Computed values

## CaNiRhP2 (I-4m2)
r²SCAN results
DOS at the Fermi level: 0.53 per eV per atom

## La<sub>3</sub>Pd<sub>12</sub>Y (P4/mmm)
r²SCAN results
E<sub>f</sub>: -0.83 eV atom⁻¹

## Ca<sub>2</sub>Ga<sub>12</sub>Pt (P4/mmm)
r²SCAN results
unscreened plasma energy of the conduction electrons: 5.01 eV
minimum Drude plasma frequency over polarization directions: 2.32 eV
first (lowest) plasmon energy: 14.01 eV
total solar absorptance of an opaque surface: 37 %
fraction of daylight transmitted by a 10-nm-thick film: 16 %
width of the hyperbolic frequency range: 0.00 eV

## CCe<sub>2</sub>N<sub>2</sub>O<sub>2</sub> (P6<sub>3</sub>/mmc)
r²SCAN results
E above hull: 0.0 meV/atom
cohesive energy per atom: 6.68 eV atom⁻¹
density: 5.21 g/cm^3

## FeO<sub>6</sub>Pb<sub>2</sub>Zn (R3)
r²SCAN+U results
V/N: 12.4 Å3/atom

## La2NSeF (C2/m)
r²SCAN results
E above hull: 16 meV/atom
cohesive energy per atom: 5.92 eV atom⁻¹
density: 5.85 g/cm^3

## Pd<sub>2</sub>ScY<sub>2</sub> (P4/mbm)
r²SCAN results
Pd–Pd nearest-neighbor distance: 2.85 Å
Y–Pd nearest-neighbor distance: 2.91 Å
Sc–Pd nearest-neighbor distance: 2.92 Å

## Cu<sub>2</sub>MgNi (P4/mmm)
r²SCAN results
V/N: 12.3 Å3/atom

## Lu<sub>2</sub>Mo<sub>3</sub>Si<sub>4</sub> (Pnma)
r²SCAN results
Si–Si nearest-neighbor distance: 2.50 Å
Mo–Si nearest-neighbor distance: 2.51 Å
Lu–Si nearest-neighbor distance: 2.75 Å

## BaK<sub>6</sub>O<sub>4</sub> (P6<sub>3</sub>mc)
r²SCAN results
in-plane (ab) electron effective mass: 0.57 mₑ
electron effective mass m<sub>e</sub>* along the c direction: 0.51 mₑ

## C<sub>8</sub>H<sub>8</sub>N<sub>18</sub>O<sub>8</sub> (P-1)
r²SCAN+rVV10 results
average Bader volume of C: 5.6 Å³
average Bader volume of H: 2.6 Å³
average Bader volume of O: 16.0 Å³
average Bader volume of N: 12.1 Å³

## Ba3Bi2O (Pbam)
r²SCAN+rVV10 results
compression modulus: 32 GPa